Formula, Case, Functional, Remark, O 1s XPS peak shift towards higher binding energy from the average position inside the amorphous ZrO₂ [eV], Initial-state shift ΔE_B of the O 1s level relative to its mean in the interior of the amorphous ZrO₂ [eV], Core-hole screening contribution to the O 1s shift with respect to the average line in the interior of the amorphous ZrO₂ [eV]
a-ZrO₂/a-Al₂O₃ stack, O atom (bonded to 4 Zr at 2.10 to 2.43 Å; 1.1 Å into the amorphous ZrO2 from the interface) in a stack, PBEsol ΔSCF on HSE06 geometries, atoms' shifts narrowly missed their lab check; one small model of the interface, 0.54, 0.39, 0.15